{"formula": "bare Ru(0001)", "case": "(cyclopentadienyl)tris(dimethylamido)hafnium adsorbed on a full inhibitor layer of CF3COOH (bound by CF3COOH → C2O2F3* + ½ H2; 6.3 per nm²), 1.57 nm² cell, gas at 10 Pa", "xc": "transition-state theory on r²SCAN+rVV10", "remark": "not checked against measurements; the adsorbed precursor is ionized, so this holds only at about one per cell; with estimated vibrations", "log10 θ_mol,eq (fractional, non-reactive) at 250 °C": -7.4}
{"formula": "amorphous InGaZnO4", "case": "O atom (bonded to 2 In and 1 Ga; 3.45 Å from the defect) at interstitial H (charge -1; as a hydroxyl; nearest metals In at 2.6 Å, Zn at 2.6 Å, Ga at 2.7 Å, In at 2.7 Å and In at 2.7 Å)", "xc": "HSE06 on r²SCAN geometries", "remark": "such values missed their lab check; a learned potential made the glass; metals trap two of the electrons, and in HSE06 such forms are almost never as stable as charge +1", "nuclear quadrupole coupling constant C_Q of ¹⁷O [MHz]": 6.31}